DFT results

- amorphous In-Zn oxide (In:Zn = 1:2), O vacancy (charge +1; the missing O was bonded to 4 In; nearest metals In at 1.9 Å, In at 2.1 Å, In at 2.5 Å, Zn at 2.9 Å and In at 2.9 Å): HSE06 (remark: not checked against measurements; a learned potential made the glass; it may ionize in a larger cell) energy relative to the average of the two neighboring charge states (positive if this form is never stable) 0.25 eV
- low-density a-InGaZnO4 (ρ = 5.53 g/cm³), O vacancy (charge +1; the missing O was bonded to 1 In, 1 Ga and 1 Zn; nearest metals Ga at 1.9 Å, In at 2.1 Å, Zn at 2.7 Å, Zn at 2.8 Å and Zn at 3.4 Å): HSE06 (remark: not checked against measurements; a learned potential made the glass; it may ionize in a larger cell) energy relative to the average of the two neighboring charge states (positive if this form is never stable) 0.33 eV